First-principles data

formula  symmetry  case  functional  result
orthorhombic Ca4TeSF4  No. 65  ε_[010] = +1.2%, uniaxial  DFT-PBEsol  median energy of the optical transitions 5.660 eV; energy relative to the unstrained cell 0.650 meV/atom; uniaxial stress, positive in tension 1.211 GPa
tetragonal NaLiRaSnSe4  No. 82  under biaxial strain of -2.4% in the (001) plane  mTASK  median energy of the optical transitions 7.656 eV